DFT results

OFR2 run on MoNi2Si2 (P4/mbm) finished: density of states within about 0.4 eV of the Fermi level = 0.245 states/eV per atom
r2SCAN+D3(BJ)-ATM run on Mg4Pt2Ga3 (C2/m), (100) surface, 13.6 Å film finished: work function = 3.1 eV
hybrid DFT (HSE06) run on NaScAsPO7 (P1) finished: volume = 12 Å³/atom
SevenNet-l3i5 (machine-learned potential) run on NbWMo2C2 (P21) finished: lowest optical phonon at the zone centre (negative if imaginary) = 98.38 cm⁻¹
DFT (r2SCAN) run on ordered Al0.625Ga0.375P0.25Sb0.75 (Pm) finished: mean distance from Ga to its 4 nearest neighbours = 2.587 Å, mean distance from Al to its 4 nearest neighbours = 2.608 Å
DFT (PBEsol) run on W3Mo2Ni (Amm2) finished: energy of formation = 0.1 eV/atom
DFT-LDA run on Co2Si3(0001) (P-3m1), 18.5 Å slab finished: work function = 4.8 eV
DFT (PBEsol) run on SrMg5 (P6/mmm), Ba_Sr, on 1 of 12 sublattice sites finished: substitution energy = -0.1 eV
rVV10 run on ordered Hf0.5Zr0.5TaSe4 (Cm), Nb_Ta (site 2 of 2), on 1 of 4 sublattice sites finished: density of states within about 0.4 eV of the Fermi level = 0.446 states/eV per atom
PET-MAD-S 1.6 (machine-learned potential) run on NaSr3Sb2H(100) (Immm), 9.4 Å slab finished: surface energy = 0.9 J/m2
DFT (r2SCAN) run on ordered Hf2Ge0.5Si0.5 (P4/mcc), Ti_Hf, on 1 of 16 sublattice sites finished: substitution energy = 0.3 eV
SOGGA run on Mn6N (C2/m), neutral N interstitial, 28-atom cell, Mn-rich (remark: doubtful: it includes the strain energy of another functional's geometry) finished: defect formation energy = 0.5 eV
PET-OMat-S+D3(BJ) (machine-learned potential) run on B3N2As (R32) finished: bulk modulus = 57 GPa
hybrid DFT (HSE06) run on ordered Hg0.6Zn0.4Te(100) (C2), 15.0 Å slab finished: mean distance to the nearest neighbour = 2.650 Å, distance between the film's outermost nuclei = 15.12 Å, shortest distance between two atoms = 2.459 Å
DFT (r2SCAN) run on NbWMo2Si8 (P4/mmm), neutral V_Si (next to 4 Mo, 1 Nb and 5 Si), supercell size: 48 atoms finished: density of states within about 0.4 eV of the Fermi level = 0.268 states/eV per atom
DFT (r2SCAN) run on Sr2FeCoN4 (Cmc21) finished: density of states within about 0.4 eV of the Fermi level = 0.566 states/eV per atom, energy of mixing from SrFeN2 and SrCoN2 in the Cmce structure = -12.90 meV/atom
r2SCAN+rVV10 run on LaRh2B2N (I4/mmm) finished: volume = 12 Å³/atom
DFT (PBEsol) run on TaNbW4Mo2 (P-4m2), Zr substituting for W (site 1 of 3), 25% Zr finished: density of states within about 0.4 eV of the Fermi level = 0.719 states/eV per atom
DFT-LDA run on ordered Rb0.2K0.8F (C2/m) (remark: doubtful: it includes the strain energy of another functional's geometry) finished: energy of formation = -2.9 eV/atom
DFT (PBEsol) run on WMo8 (I4/mmm), neutral C_i, 27-atom supercell, W-rich conditions finished: defect formation energy = 1.7 eV
DFT (r2SCAN) run on Zr2Co2Au (P4/mbm), (100) surface, 6.9 Å film finished: mean distance to the nearest neighbour = 2.537 Å, distance between the film's outermost nuclei = 5.510 Å, shortest distance between two atoms = 2.447 Å
DFT (PBEsol) run on Co5RhNi5 (P1) finished: energy of formation = 0.0 eV/atom
TASK run on BaSi4O9 (P-6c2), Bi_Si (6-fold site), on 1 of 8 sublattice sites finished: onset of strong absorption (10 per μm) = 6.603 eV, reflectance at 589 nm = 7.027 %, refractive index at 589 nm = 1.714, extinction coefficient at 589 nm = 0.094, refractive index at 193 nm = 1.767, extinction coefficient at 193 nm = 0.111
SOGGA11 run on Cr3Co (Pm-3n), neutral Co vacancy, 32-atom cell, Cr-rich (remark: doubtful: it includes the strain energy of another functional's geometry) finished: defect formation energy = 2.1 eV
vdW-DF-cx run on PbFe2HfO6 (Amm2), H_O (next to 1 Fe and 1 Hf), 5.56% H-doped (remark: not the ground state) finished: net spin moment of the cell = 29 μB, largest spin moment on one atom = 3.947 μB
DFT (r2SCAN) run on ScPd6Sb (P4/mmm), As_Sb, on 1 of 4 sublattice sites finished: density of states within about 0.4 eV of the Fermi level = 0.437 states/eV per atom
PET-OMAD-S (machine-learned potential) run on Nb5Ir4Pd (P4/mmm) finished: volume = 16 Å³/atom
hybrid DFT (HSE06) run on LaNiGe (P63/mmc), neutral La vacancy, 24-atom cell, from the pure elements (remark: doubtful: it includes the strain energy of another functional's geometry) finished: defect formation energy = 5.0 eV
DFT (r2SCAN) run on LaAu2ZnGa2(11-20) (P-3m1), 4.4 Å slab finished: work function = 4.2 eV
rev-vdW-DF2 run on ZrSeTe, Bi_Se in a sheet, on 1 of 12 sublattice sites (remark: doubtful) finished: work function = 5.3 eV
PET-OMat-S (machine-learned potential) run on CrPd2Au6(010) (C2/m), 6.0 Å slab (remark: not the ground state) finished: surface energy = 1.1 J/m2
DFT (PBEsol) run on FeBi2(101) (I4/mcm), 8.7 Å slab finished: work function = 4.0 eV